formula  case  theory  remark  fundamental frequency in the Morse oscillator model [cm^-1]
amorphous SiO2 with 4.1 OH/nm²  band of the O-H stretch of weakly hydrogen-bonded OH bonded to Si (one mode per cell) at the reacting site after the step O-H* + SiCl4 → O-SiCl3* + HCl, A_cell = 1.5 nm²  r²SCAN+rVV10  such values missed their lab check in r2SCAN+rVV10; one small patch, and a learned potential made the glass; the product may have lower forms; rough for a hydrogen-bonded group  3506
AlN(10-10) passivated with one NH2 group on every outermost Al and one H atom on every outermost N  band of the symmetric N-H stretch of weakly hydrogen-bonded NH2 bonded to Al and Mo (one mode per cell) at the reacting site after the step N-H* + MoO2Cl2 → N-MoO2Cl* + HCl, A_cell = 0.9 nm²  r²SCAN+rVV10  the product may have lower forms; rough for a hydrogen-bonded group  3212
β-Si3N4(0001) (NH2: 6.0 nm⁻², NH: 6.0 nm⁻²)  band of the symmetric N-H stretch of weakly hydrogen-bonded NH2 bonded to Si (one mode per cell) at the reacting site after the step N-H* + SiMe2(NMe2)2 → N-SiMe2(NMe2)* + HNMe2, A_cell = 1.5 nm²  r²SCAN+rVV10  such values missed their lab check in r2SCAN+rVV10; the product may have lower forms; rough for a hydrogen-bonded group  3297
hydroxylated α-Al2O3(0001), with 15.3 bridging OH per nm²  band of the O-H stretch of hydrogen-bonded OH bonded to two Al (the 3rd highest in wavenumber of 3 such; one mode per cell) at the reacting site after the step O-H* + MoF6 → O-MoF5* + HF, 1.4 nm² cell  r²SCAN+rVV10  such values missed their lab check in r2SCAN+rVV10; the product may have lower forms; rough for a hydrogen-bonded group  3461